Simulation summary

With GGA-PBEsol, we obtain for a neutral V_{O} center (next to 1 In and 1 Ti) in InTi2Ba3O9 [P-3m1, no. 164] (relative to the pure elements, supercell of 30 atoms) a formation energy of 0.22 eV. With LDA, we obtain for a neutral V_{Cu} center in Cu2YSb2S2O4 [I4/mmm, no. 139] (relative to the pure elements, supercell of 44 atoms) (remark: doubtful: it includes the strain energy of another functional's geometry) a formation energy of 1.21 eV. With r²SCAN, we obtain for a neutral V_{As} center (site 1 of 2) in In4As3Sb [I-42m, no. 121] (relative to the pure elements, supercell of 32 atoms) a formation energy of 2.83 eV. Calculations on a neutral V_{Sc} center (site 1 of 5) in Sc5Y3N8 [Cm, no. 8] (relative to the pure elements, supercell of 32 atoms) with HSE (remark: doubtful: it includes the strain energy of another functional's geometry) yield a formation energy of 11.46 eV. With GGA-PBEsol, we obtain for a neutral V_{In} center in InAu2PdCo [P3m1, no. 156] (relative to the pure elements, supercell of 30 atoms) a formation energy of 2.28 eV. Calculations on a neutral V_{Zn} center in Zn4Cu3Ru [P4/mmm, no. 123] (relative to the pure elements, supercell of 32 atoms) with MACE-MPA-0 (machine-learned potential) yield a formation energy of 1.51 eV. With LDA, we obtain for a neutral V_{Hg} center (site 3 of 3) in ZnHg3Se2Te2 [R3m, no. 160] (relative to the pure elements, supercell of 32 atoms) (remark: doubtful: it includes the strain energy of another functional's geometry) a formation energy of 1.42 eV. With PET-OMat-S (machine-learned potential), we obtain for a neutral V_{Ru} center (next to 3 Mo, 5 Ru and 4 W) in Ru7Mo3W3 [R3m, no. 160] (relative to the pure elements, supercell of 52 atoms) a formation energy of 0.80 eV. With r²SCAN+D3(BJ), we obtain for a neutral V_{S} center (site 4 of 4) in Sn5S4Se6 [P3m1, no. 156] (relative to the pure elements, supercell of 45 atoms) a formation energy of 1.68 eV. With HSE, we obtain for a neutral V_{Sn} center (next to 6 Cu and 2 Ni) in SnNiCuAg [R-3m, no. 166] (relative to the pure elements, supercell of 32 atoms) (remark: doubtful: it includes the strain energy of another functional's geometry) a formation energy of 0.77 eV. With PET-OMAD-S (machine-learned potential), we obtain for a neutral Zn vacancy (site 1 of 4) in Mg3RuZn8 [P3m1] (36-atom cell, from the pure elements) a formation energy of 0.85 eV. Calculations on a neutral v_{Ir} center in CoIr2V [P4/mmm, no. 123] (relative to the pure elements, supercell of 32 atoms) with HSE (remark: doubtful: it includes the strain energy of another functional's geometry) yield a formation energy of 3.51 eV. With GGA-PBEsol, we obtain for a neutral Ir vacancy (site 1 of 3) in Hf2Ir5Pt [Pbam] (32-atom cell, from the pure elements) a formation energy of 2.94 eV. Calculations on a neutral Sr vacancy in NaSr4B3N6 [Im-3m] (28-atom cell, from the pure elements) with PET-OMat-S (machine-learned potential) yield a formation energy of 5.55 eV. Calculations on a neutral V_{Cl} center (4-fold site) in AgCs2Cl7 [C2/m, no. 12] (relative to the pure elements, supercell of 30 atoms) with HSE (remark: doubtful: it includes the strain energy of another functional's geometry) yield a formation energy of 0.70 eV. With r²SCAN+D3(BJ)-ATM, we obtain for a neutral V_{Pd} center (12-fold site) in ZnPd5Hf [P4/mmm, no. 123] (relative to the pure elements, supercell of 28 atoms) a formation energy of 1.81 eV.